First-principles data

Task: estimate the r2SCAN result for Ti2Cu4Zn in Immm.
Answer: ε′(633 nm) -8.1 and imaginary part of the dielectric constant at a wavelength of 633 nm 22

Task: estimate the r2SCAN result for Hf6Ni2S in C2/m.
Answer: ε′(633 nm) 2.0 and imaginary part of the dielectric constant at a wavelength of 633 nm 18

Task: estimate the r2SCAN result for YGa2Sn2 in Cmcm.
Answer: ε′(633 nm) -19 and imaginary part of the dielectric constant at a wavelength of 633 nm 30

Task: estimate the r2SCAN result for Mg12InSn3 in P4/mmm.
Answer: ε′(633 nm) -22 and imaginary part of the dielectric constant at a wavelength of 633 nm 44

Q: What does r2SCAN give for PdPtZn4 in C2/m?
A: The ε′(633 nm) is -10 and the imaginary part of the dielectric constant at a wavelength of 633 nm is 8.8.

Task: estimate the r2SCAN result for TaNb2Tc3 in P4/mmm.
Answer: ε′(633 nm) 8.9 and imaginary part of the dielectric constant at a wavelength of 633 nm 55

Task: estimate the r2SCAN result for BaTa5O8 in P4/m.
Answer: ε′(633 nm) 11 and imaginary part of the dielectric constant at a wavelength of 633 nm 6.8

Q: What does r2SCAN give for ScCuSi in P63mc?
A: The ε′(633 nm) is 6.7 and the imaginary part of the dielectric constant at a wavelength of 633 nm is 41.

Q: What does r2SCAN give for Mg3Au2Sn in P4/mmm?
A: The ε′(633 nm) is -25 and the imaginary part of the dielectric constant at a wavelength of 633 nm is 11.

Task: estimate the r2SCAN result for Ta8W2Ru in C2/m.
Answer: ε′(633 nm) -2.3 and imaginary part of the dielectric constant at a wavelength of 633 nm 27

Task: estimate the r2SCAN result for Pd2Au2Zn5 in P-1.
Answer: ε′(633 nm) -14 and imaginary part of the dielectric constant at a wavelength of 633 nm 12

Q: What does r2SCAN give for ScNiZnAl in F-43m?
A: The ε′(633 nm) is -2.5 and the imaginary part of the dielectric constant at a wavelength of 633 nm is 15.

Task: estimate the r2SCAN result for SrAg8In4 in I4/mmm.
Answer: ε′(633 nm) -19 and imaginary part of the dielectric constant at a wavelength of 633 nm 14

Task: estimate the r2SCAN result for ScZnGe2 in I4/mmm.
Answer: ε′(633 nm) 2.7 and imaginary part of the dielectric constant at a wavelength of 633 nm 25

Task: estimate the r2SCAN result for SrIrGe in P213.
Answer: ε′(633 nm) 4.5 and imaginary part of the dielectric constant at a wavelength of 633 nm 19

Q: What does r2SCAN give for Mg3Au2Zn7 in R-3m?
A: The ε′(633 nm) is -21 and the imaginary part of the dielectric constant at a wavelength of 633 nm is 26.

Task: estimate the r2SCAN result for ScAuSi in Pnma.
Answer: ε′(633 nm) 8.5 and imaginary part of the dielectric constant at a wavelength of 633 nm 26

Q: What does r2SCAN give for BaMg6Al2 in P4/mmm?
A: The ε′(633 nm) is -18 and the imaginary part of the dielectric constant at a wavelength of 633 nm is 23.

Q: What does r2SCAN give for CaPdAs in P-6m2?
A: The ε′(633 nm) is 3.8 and the imaginary part of the dielectric constant at a wavelength of 633 nm is 6.2.

Task: estimate the r2SCAN result for Zr3Ni2 in Immm.
Answer: ε′(633 nm) -4.1 and imaginary part of the dielectric constant at a wavelength of 633 nm 25

Q: What does r2SCAN give for SrCaZn2 in Amm2?
A: The ε′(633 nm) is -9.4 and the imaginary part of the dielectric constant at a wavelength of 633 nm is 7.0.

Task: estimate the r2SCAN result for B2 VRu in Pm-3m.
Answer: ε′(633 nm) 7.9 and imaginary part of the dielectric constant at a wavelength of 633 nm 33

Q: What does r2SCAN give for Cu2Ag2Zn3 in C2/m?
A: The ε′(633 nm) is -15 and the imaginary part of the dielectric constant at a wavelength of 633 nm is 5.7.

Q: What does r2SCAN give for Y2Pt3InGa4 in P-4m2?
A: The ε′(633 nm) is -3.7 and the imaginary part of the dielectric constant at a wavelength of 633 nm is 14.